Within r2SCAN, Sn3Rh7B2 (Cmmm, orthorhombic) is found to have an average partial charge on rhodium by Bader partitioning of -0.36 e, an average partial charge on tin by Bader partitioning of 0.77 e and an average partial charge on boron by Bader partitioning of 0.11 e.
Ce2O9As2 (Cmce, orthorhombic) was studied in r2SCAN, where its average partial charge on cerium by Bader partitioning equals 2.52 e, its average partial charge on arsenic by Bader partitioning equals 2.87 e and its average partial charge on oxygen by Bader partitioning equals -1.20 e.